Calculations on a sheet of Ba4ZrSn3P4Cl4 with SevenNet-l3i5 (machine-learned potential) (remark: doubtful: the cell and its end members may not have kept one structure) yield a mixing enthalpy ΔH_mix with respect to BaSnPCl and BaZrPCl in the same 2D structure of -19.02 meV per atom.